With optB86b-vdW, we obtain for Ca4Se3 (Pm-3m) a formation energy of -1.74 eV per atom.

Calculations on W<sub>V</sub> in Zn<sub>6</sub>VO<sub>4</sub>(PO<sub>4</sub>)<sub>3</sub> (P1) with the study of a defect (r²SCAN, against HSE06's band edges, with one trapped carrier's self-interaction removed) yield a defect formation energy at mid-gap under the most favorable growth conditions of 0.50 eV.